Simulation summary

The (111) surface of Pd6Zn2B in Fm-3m (13.7 Å film) was studied in r²SCAN (remark: doubtful), where its electron work function equals 4.72 eV. HfZr3V3N7 in No. 160 was studied in r²SCAN, where its lattice parameter a equals 3.145 angstrom and its unit cell dimension c equals 51.90 angstrom. Within r²SCAN, a (10-11)-oriented surface of IrPt in No. 166 (4.7 Å thick layer) is found to have a near-Fermi-level density of states (DOS, window half-width ≈ 0.2 eV) of 1.329 states/eV per atom. MnRu5Al4 in P4/mmm was studied in PET-OMat-S (machine-learned potential) (remark: without LO-TO splitting), where its highest-frequency Γ mode without LO–TO splitting equals 329 cm⁻¹.